First-principles data

Crystal; Space group; Theory; Result
Ni2Pd5; No. 15; r2SCAN; "mean Bader basin volume (Ni) 11.0 Å³; mean Bader basin volume (Pd) 15.2 Å³"
NaNb3Cl8; R-3m; r2SCAN; "mean Bader basin volume (Na) 9.5 Å³; mean Bader basin volume (Nb) 13.9 Å³; mean Bader basin volume (Cl) 27.4 Å³"
Y3MgNi2; No. 123; r2SCAN; "mean Bader basin volume (Y) 18.1 Å³; mean Bader basin volume (Mg) 28.9 Å³; mean Bader basin volume (Ni) 24.8 Å³"
WO2F; No. 7; r²SCAN+U; "mean Bader basin volume (W) 10.0 Å³; mean Bader basin volume (O) 15.4 Å³; mean Bader basin volume (F) 14.4 Å³"
TiCrC; No. 189; r2SCAN; "mean Bader basin volume (Ti) 8.7 Å³; mean Bader basin volume (Cr) 10.4 Å³; mean Bader basin volume (C) 11.3 Å³"
InAlN2; Pmc21; r2SCAN; "mean Bader basin volume (In) 14.5 Å³; mean Bader basin volume (Al) 4.0 Å³; mean Bader basin volume (N) 16.3 Å³"
Ag2NiF6; No. 136; r²SCAN+U; "mean Bader basin volume (Ag) 15.4 Å³; mean Bader basin volume (Ni) 8.7 Å³; mean Bader basin volume (F) 13.4 Å³"
VFeBeAl; No. 216; r2SCAN; "mean Bader basin volume (V) 10.6 Å³; mean Bader basin volume (Fe) 21.2 Å³; mean Bader basin volume (Be) 5.9 Å³; mean Bader basin volume (Al) 6.6 Å³"
CuAsF6; C2/m; r2SCAN; "mean Bader basin volume (Cu) 11.2 Å³; mean Bader basin volume (As) 5.6 Å³; mean Bader basin volume (F) 14.6 Å³"
BPS4; No. 16; r²SCAN+rVV10; "mean Bader basin volume (B) 3.8 Å³; mean Bader basin volume (P) 10.7 Å³; mean Bader basin volume (S) 28.3 Å³"
C11H7Br2N5O6; No. 2; r²SCAN+rVV10; "mean Bader basin volume (C) 8.5 Å³; mean Bader basin volume (H) 4.1 Å³; mean Bader basin volume (O) 16.4 Å³; mean Bader basin volume (N) 12.2 Å³; mean Bader basin volume (Br) 35.8 Å³"
CoSiC4O4F3; Cmce; r²SCAN+U+rVV10; "mean Bader basin volume (Co) 12.0 Å³; mean Bader basin volume (Si) 5.5 Å³; mean Bader basin volume (C) 10.6 Å³; mean Bader basin volume (O) 19.6 Å³; mean Bader basin volume (F) 17.6 Å³"
C4H8Li2O8; No. 2; r²SCAN+rVV10; "mean Bader basin volume (Li) 3.0 Å³; mean Bader basin volume (H) 2.8 Å³; mean Bader basin volume (C) 5.4 Å³; mean Bader basin volume (O) 16.6 Å³"
CaRh2Sb2; C2/m; r2SCAN; "mean Bader basin volume (Ca) 14.9 Å³; mean Bader basin volume (Rh) 22.4 Å³; mean Bader basin volume (Sb) 25.2 Å³"
Rb2ZnPt2O6; No. 12; r2SCAN; "mean Bader basin volume (Rb) 22.6 Å³; mean Bader basin volume (Zn) 9.4 Å³; mean Bader basin volume (Pt) 13.4 Å³; mean Bader basin volume (O) 12.8 Å³"
euclase (BeAlSiO4(OH)); -; r2SCAN; "mean Bader basin volume (Be) 1.4 Å³; mean Bader basin volume (Al) 3.2 Å³; mean Bader basin volume (H) 2.3 Å³; mean Bader basin volume (Si) 2.7 Å³; mean Bader basin volume (O) 13.7 Å³"